Calculated properties

compound; space group; case; functional; remark; result; experiment
Al2Se2ClBr; Pmm2; +1.2% biaxial strain in the (001) plane; PBE+D3(BJ); without LO-TO splitting; highest-frequency Γ mode without LO–TO splitting 378 cm-1; -
rutile germanium oxide; -; under biaxial strain of +2% in the (100) plane, other dimensions fixed; revPBE+D3(BJ); -; calculated smallest direct gap 1.023 eV; unstrained GeO2 (rutile, P42/mnm): band gap 4.68 eV
Cs2HgS2; Pbam, No. 55; -2.4% equibiaxial strain in (010); GGA-PBEsol; -; conduction-band effective mass 0.56 m_e; -
Co2NiCu2Al5; P4mm, No. 99; -; DFT-LDA; -; calculated energy gap 0.0 eV; -